Computed values

Task: estimate the r2SCAN+rVV10 result for one adsorbed Cu atom at an A-type step (square microfacet) of Cu(111) with an alternating Cu–In step edge (remark: the adatom is metastable, as it's lower once it enters or rearranges the surface; the added element's arrangement is assumed).
Answer: d_NN(Cu) at the step foot 2.36 Å, adatom Bader charge at the step's foot -0.02 e and magnitude of the Hirshfeld-partitioned spin moment at the step foot 0.00 μ_B